Simulation summary

| Formula | Symmetry | System | Functional | Remark | Result |
|---|---|---|---|---|---|
| orthorhombic Cs2P2SO5 | Imm2, no. 44 | (001) biaxial strain, ε = -2% | r2SCAN | - | mean electronic dielectric constant ε_∞ 2.350; orientationally averaged refractive index in the long-wavelength limit 1.533 |
| orthorhombic Ba4AsCl5 | Immm, no. 71 | - | PBEsol | doubtful | effective mass of electrons 0.49 m₀ |
| tetragonal TlGaOs | I4mm, no. 107 | - | PBEsol | - | lowest Γ-point phonon frequency excluding acoustic modes (imaginary reported as negative) 65.12 cm⁻¹ |
| tetragonal ZnNiCaSi2 | I-4m2, no. 119 | - | HSE06 | - | elastic stiffness c33 196.3 GPa; elastic stiffness c44 66.49 GPa; ν_H 0.245; longitudinal sound speed in the polycrystalline material 6.265 km s⁻¹; speed of sound (shear waves, polycrystal) 3.640 km s⁻¹; elastic Debye temperature θ_D 474.3 K |